Simulation summary

| Compound | Space group | System | Theory | Remark | Result | expt. |
|---|---|---|---|---|---|---|
| orthorhombic Zn3Rb2S4 | Ibam | - | M08-SO | - | calculated widest gap near the Fermi level 5.362 eV; calculated gap between filled and empty levels 5.362 eV | - |
| trigonal V2FeAg2KO8 | P-3 | K_Ag^{×} center, 42-atom simulation cell | HISS | not the ground state | calculated widest gap near the Fermi level 3.919 eV; calculated gap between filled and empty levels 3.919 eV; net spin moment of the cell 15 μB; largest spin moment on one atom 4.250 μB | - |
| Cu2ZrS3 | - | neutral S vacancy (next to 2 Cu and 2 Zr) in a sheet, 36-atom cell | HISS | - | calculated widest gap near the Fermi level 1.635 eV; calculated gap between filled and empty levels 1.635 eV | - |
| rhombohedral Zr3Si3N8 | R3 | C_N center (next to 3 Zr), 1 of 16 replaced | DFT (LDA) | - | calculated widest gap near the Fermi level 1.653 eV; calculated gap between filled and empty levels 0.117 eV | - |
| Al2S3 | I41md | neutral Al vacancy, 40-atom cell | RS-DDH | - | calculated widest gap near the Fermi level 2.648 eV; calculated gap between filled and empty levels 2.648 eV; net spin moment of the cell 1 μB; largest spin moment on one atom 0.310 μB | undoped Al2S3 (wurtzite): band gap 4.1 eV (298 K) |
| cubic PbS2 | Pa-3 | - | AM05 | - | calculated widest gap near the Fermi level 0.842 eV; calculated gap between filled and empty levels 0.842 eV | - |
| trigonal SrCsSbBr6 | P312 | - | RS-DDH | - | calculated widest gap near the Fermi level 5.122 eV; calculated gap between filled and empty levels 5.122 eV | - |
| Zn3S2Te | Cc | P substituting for S (site 1 of 2), 1 in 12 | DFT-HSE06 | doubtful: the moment doesn't fit the electron count, so bands are partly filled on this k-mesh | calculated widest gap near the Fermi level 2.241 eV; calculated gap between filled and empty levels 0.000 eV; net spin moment of the cell 0.500 μB; largest spin moment on one atom 0.108 μB | - |
| triclinic AuKI4O12 | P1 | Sn_I center (site 3 of 4), x_Sn = 8.33% | DFT-PBEsol | doubtful: the cell isn't fully relaxed | calculated widest gap near the Fermi level 1.853 eV; calculated gap between filled and empty levels 0.032 eV | - |
| hexagonal Ta4SrO11 | P6322 | Ge_O center (site 3 of 3), 1 of 22 replaced | r²SCANh | - | calculated widest gap near the Fermi level 2.671 eV; calculated gap between filled and empty levels 1.377 eV | - |
| triclinic CdPb4STe4 | P-1 | Cd_i^{×} center, 30-atom simulation cell | DFT-HSE06 | - | calculated widest gap near the Fermi level 0.783 eV; calculated gap between filled and empty levels 0.000 eV | - |
| trigonal SnTi2HfS8 | P3m1 | - | HSE06+D3(BJ) | - | calculated widest gap near the Fermi level 1.117 eV; calculated gap between filled and empty levels 1.117 eV | - |